Calculated properties

Calculations on the reaction O-ZnCl* + H2O → O-Zn(OH)* + HCl (co-reactant's ligand exchange; following O-H* + ZnCl2 → O-ZnCl* + HCl; the grafted Zn is bonded to one O and two OH of the surface) on hydroxyl-terminated β-Ga2O3(010), 5.8 terminal OH and 5.8 bridging OH per nm² (1.37 nm² cell) with ωB97M-V//r2SCAN+rVV10 (remark: not checked against measurements; the reference surface relaxed to a lower form) yield an adsorption energy before reaction (negative if bound) of -0.81 eV, a reaction energy (from the separated reactants to the separated products) of 0.93 eV, a reaction energy (from the separated reactants to the separated products, at the best site found) of 0.79 eV, a reaction energy (from the separated reactants to the adsorbed products, before desorption) of 0.77 eV and a desorption energy of the gaseous product of 0.16 eV.
With RPBE//r2SCAN+rVV10, we obtain for the reaction O-H* + Al(OMe)3 → O-Al(OMe)2* + MeOH (first ligand exchange) on α-cristobalite SiO2(101) with a single-silanol density of 4.9 nm⁻² (1.63 nm² cell) (remark: not checked against measurements) an adsorption energy before reaction (negative if bound) of -0.80 eV, a reaction energy (from the separated reactants to the separated products) of -0.88 eV, a reaction energy (from the separated reactants to the separated products, at the best site found) of -1.01 eV, a reaction energy (from the separated reactants to the adsorbed products, before desorption) of -1.49 eV and a desorption energy of the gaseous product of 0.61 eV.
With RPBE//r2SCAN+rVV10, we obtain for the reaction O-H* + ZnCl2 → O-ZnCl* + HCl (first ligand exchange) on (-111) surface of monoclinic HfO2, hydroxylated with 2.3 terminal and 2.3 bridging OH per nm² (1.31 nm² cell) (remark: not checked against measurements) an adsorption energy before reaction (negative if bound) of -0.86 eV, a reaction energy (from the separated reactants to the separated products) of 1.15 eV, a reaction energy (from the separated reactants to the separated products, at the best site found) of 0.65 eV, a reaction energy (from the separated reactants to the adsorbed products, before desorption) of 1.16 eV and a desorption energy of the gaseous product of 0.00 eV.
Calculations on the reaction GeH3SiH3(g) → GeH2SiH3* + H* (dissociative adsorption) at the two atoms of one dimer (bare Si and bare Si) on otherwise passivated Si(001)-(2×1):Cl surface (2.36 nm² cell) with rev-vdW-DF2//r2SCAN+rVV10 (remark: not checked against measurements) yield an adsorption energy before reaction (negative if bound) of -0.81 eV and a reaction energy (from the separated reactants to the product) of -2.41 eV.
Calculations on the etch step CF4(g) → CF2 (on 1 N) + 2 F (each on 1 Si), with the surface's Si-N formed (CF4 breaking its C-F bond) on β-Si3N4 (0001), clean surface (1.50 nm² cell) with HSE06-D3(BJ)//r2SCAN+rVV10 (remark: not checked against measurements; the surface is metastable, as it has a lower form) yield an adsorption energy before reaction (negative if bound) of -0.27 eV and a reaction energy (from the separated reactants to the product) of -4.67 eV.
With ωB97M-V//r2SCAN+rVV10, we obtain for the reaction Ga(CH3)3(g) + H* → Ga(CH3)2* + CH4(g) (exchange with a surface group; the molecule's C atom bonds to the surface group's H atom, and the rest of the molecule stays on the surface) at a surface N atom on H-covered InN(000-1) (H on three top atoms in four, 1.30 nm² cell) (remark: not checked against measurements) an adsorption energy before reaction (negative if bound) of -1.94 eV, a reaction energy (from the separated reactants to the separated products) of -0.75 eV, a reaction energy (from the separated reactants to the adsorbed products, before desorption) of -0.97 eV and a desorption energy of the gaseous product of 0.22 eV.
With r2SCAN+rVV10, we obtain for the ligand transfer F* + NbCl5 → Cl* + NbFCl4, which hands Cl to a top La atom (originally bonded to 9 F) on LaF3(0001) (1.33 nm² cell) (remark: not checked against measurements) an adsorption energy before reaction (negative if bound) of -1.77 eV, a reaction energy (from the separated reactants to the separated products) of -0.40 eV, a reaction energy (from the separated reactants to the adsorbed products, before desorption) of -1.09 eV and a desorption energy of the gaseous product of 0.69 eV.
Calculations on the etch step PF3(g) → F (on 1 Ga) + PF2 (on 1 P) (PF3 breaking its P-F bond) on bare (110) facet of GaP (1.25 nm² cell) with rev-vdW-DF2//r2SCAN+rVV10 (remark: not checked against measurements) yield an adsorption energy before reaction (negative if bound) of -0.35 eV and a reaction energy (from the separated reactants to the product) of -0.29 eV.
Calculations on the reaction NH3(g) + CH3* → NH2* + CH4(g) (exchange with a surface group; the molecule's H atom bonds to the surface group's C atom, and the rest of the molecule stays on the surface) at a surface Ga atom on otherwise uncovered (10-10) surface of GaN (a neighbouring N bears H, 1.32 nm² cell) with HSE06-D3(BJ)//r2SCAN+rVV10 (remark: not checked against measurements) yield an adsorption energy before reaction (negative if bound) of -1.67 eV, a reaction energy (from the separated reactants to the separated products) of -0.39 eV, a reaction energy (from the separated reactants to the adsorbed products, before desorption) of -0.70 eV and a desorption energy of the gaseous product of 0.31 eV.
Calculations on the reaction Ge-H* + ZrCp(NMe2)3 → Ge-NMe2* + ZrH(C5H5)(NMe2)2 (ligand's swap with surface hydrogen) on Ge(100)-(2×1), with one H on each dimer atom (1.28 nm² cell) with rev-vdW-DF2//r2SCAN+rVV10 (remark: not checked against measurements) yield an adsorption energy before reaction (negative if bound) of -0.60 eV, a reaction energy (from the separated reactants to the separated products) of 0.71 eV, a reaction energy (from the separated reactants to the adsorbed products, before desorption) of 0.28 eV and a desorption energy of the gaseous product of 0.44 eV.
Calculations on the ligand transfer F* + SnCl4 → Cl* + SnFCl3, which hands Cl to the added Al atom (originally bonded to 5 F) on α-AlF3(01-12) with one extra AlF3 formula unit (1.92 nm² cell) with rev-vdW-DF2//r2SCAN+rVV10 (remark: not checked against measurements) yield an adsorption energy before reaction (negative if bound) of -1.12 eV, a reaction energy (from the separated reactants to the separated products) of 0.65 eV, a reaction energy (from the separated reactants to the adsorbed products, before desorption) of -0.98 eV and a desorption energy of the gaseous product of 1.63 eV.
Calculations on the etch step (*C)3Si• + BCl3(g) → (*C)3SiCl + BCl2(g) (the dangling bond taking Cl from BCl3) on 4H-SiC(0001) surface with each topmost Si atom terminated by one H atom (0.98 nm² cell) with r2SCAN+rVV10 (remark: not checked against measurements; on the hexagonally stacked one of this polytype's two terraces) yield an adsorption energy before reaction (negative if bound) of -0.30 eV, a reaction energy (from the separated reactants to the separated products) of 0.18 eV, a reaction energy (from the separated reactants to the adsorbed products, before desorption) of -0.07 eV and a desorption energy of the gaseous product of 0.25 eV.
Calculations on the reaction Ga(CH3)3(g) → Ga(CH3)2* + CH3* (dissociative adsorption; Ga(CH3)2 goes to the Sb atom and CH3 to the In atom) at two bonded surface atoms (bare In and bare Sb) on clean InSb(110) (1.80 nm² cell) with HSE06-D3(BJ)//r2SCAN+rVV10 (remark: not checked against measurements) yield an adsorption energy before reaction (negative if bound) of -0.81 eV and a reaction energy (from the separated reactants to the product) of -1.16 eV.
With RPBE//r2SCAN+rVV10, we obtain for the etch step Cl2(g) → Cl (on the site's neighbour Ge) + Cl (on the site's own Si), with the surface's Si-Ge parted (the first reaction of Cl2 near the Si-Si back bond of (*Ge)(*GeH)(*Si)SiH) on H-covered Si0.5Ge0.5(100) surface (2×1, 1 H on each dimer atom) (at a site with one Si that starts bonded to H at 1.49, Si at 2.36, Ge at 2.40 and Ge at 2.45 Å, 1.22 nm² cell) (remark: not checked against measurements; one random arrangement of the alloy) an adsorption energy before reaction (negative if bound) of 0.08 eV and a reaction energy (from the separated reactants to the product) of -2.40 eV.
Calculations on the reaction O-H* + In(acac)3 → O-In(acac)2* + Hacac (first ligand exchange) on hydroxylated Al2O3(0001) of the α phase, with 15.3 bridging OH groups per nm² (1.37 nm² cell) with RPBE//r2SCAN+rVV10 (remark: not checked against measurements) yield an adsorption energy before reaction (negative if bound) of 1.19 eV, a reaction energy (from the separated reactants to the separated products) of 1.41 eV, a reaction energy (from the separated reactants to the separated products, at the best site found) of 1.06 eV, a reaction energy (from the separated reactants to the adsorbed products, before desorption) of 2.19 eV and a desorption energy of the gaseous product of -0.78 eV.
With RPBE//r2SCAN+rVV10, we obtain for the reaction N-H* + Ti(NMe2)4 → N-Ti(NMe2)3* + HNMe2 (first ligand exchange) on AlN(10-10), with one NH2 on each top Al and one H on each top N (0.93 nm² cell) (remark: not checked against measurements) an adsorption energy before reaction (negative if bound) of 0.64 eV and a reaction energy (from the separated reactants to the separated products, at the best site found) of 0.75 eV.
With HSE06-D3(BJ)//r2SCAN+rVV10 with a CCSD(T) cluster correction, we obtain for the reaction H(g) + NH2* → NH* + H2(g) (abstraction by a radical) at a surface C atom on otherwise hydrogen-terminated diamond(110) (a neighbouring C bears H, 1.07 nm² cell) (remark: not checked against measurements) an adsorption energy before reaction (negative if bound) of 0.01 eV, a reaction energy (from the separated reactants to the separated products) of -0.36 eV, a reaction energy (from the separated reactants to the adsorbed products, before desorption) of -0.42 eV and a desorption energy of the gaseous product of 0.06 eV.
With rev-vdW-DF2//r2SCAN+rVV10, we obtain for the reaction MeOH → OMe* + H* (dissociative adsorption) on uncovered RuO2(110) surface (1.18 nm² cell) (remark: not checked against measurements; its electronic state is in doubt; r2SCAN+rVV10's magnetism here may be an artefact) an adsorption energy before reaction (negative if bound) of -1.53 eV and a reaction energy (from the separated reactants to the product) of -1.67 eV.
Calculations on the ligand transfer O* + SOBr2 → O-SOBr* + Br*, which hands Br to a top Mg atom (originally bonded to 5 O) on bare (100) facet of MgO (1.41 nm² cell) with r2SCAN+rVV10 (remark: not checked against measurements) yield an adsorption energy before reaction (negative if bound) of -1.81 eV.
Calculations on the reaction InMe3 → InMe2* + Me* (dissociative adsorption) on uncovered InP(110) surface (1.47 nm² cell) with RPBE//r2SCAN+rVV10 (remark: not checked against measurements) yield an adsorption energy before reaction (negative if bound) of -0.11 eV, a reaction energy (from the separated reactants to the product) of -0.45 eV and a reaction energy (from the separated reactants to the product, at the best site found) of -0.51 eV.
Calculations on the ligand transfer F* + SiH4 → H* + SiH3F, which hands H to a top Li atom (originally bonded to 5 F) on LiF(100) (1.18 nm² cell) with rev-vdW-DF2//r2SCAN+rVV10 (remark: not checked against measurements) yield an adsorption energy before reaction (negative if bound) of -0.17 eV and a reaction energy (from the separated reactants to the separated products, in the surface's lowest form found) of 1.46 eV.
With RPBE//r2SCAN+rVV10, we obtain for the etch step HCl(g) → Cl (on 1 Pt) + H (on 1 O) (HCl splitting its H-Cl bond, starting over Pt and O) on Pt(111), with a quarter layer of O in fcc hollows (2×2) (1.07 nm² cell) (remark: not checked against measurements; its electronic state is in doubt) an adsorption energy before reaction (negative if bound) of 0.18 eV and a reaction energy (from the separated reactants to the product) of -0.32 eV.
With RPBE//r2SCAN+rVV10, we obtain for the reaction Ge2H6(g) → GeH3* + GeH3* (dissociative adsorption) at the two atoms of one dimer (bare Si and bare Si) on Si0.25Ge0.75(001) 2×1 surface with spectator H adatoms away from the reaction site, its in-plane lattice fixed to that of Si (−3.0% strain) (2.36 nm² cell) (remark: not checked against measurements; one random arrangement of the alloy) an adsorption energy before reaction (negative if bound) of 0.24 eV and a reaction energy (from the separated reactants to the product) of -1.73 eV.
Calculations on the reaction O-H* + Ti(OiPr)4 → O-Ti(OiPr)3* + iPrOH (first ligand exchange) on wurtzite ZnO(0001) with a bridging hydroxyl coverage of 5.6 OH/nm² (1.08 nm² cell) with HSE06-D3(BJ)//r2SCAN+rVV10 (remark: not checked against measurements; the polar slab has an unscreened field) yield an adsorption energy before reaction (negative if bound) of -2.74 eV, a reaction energy (from the separated reactants to the separated products) of -1.97 eV, a reaction energy (from the separated reactants to the adsorbed products, before desorption) of -2.14 eV and a desorption energy of the gaseous product of 0.17 eV.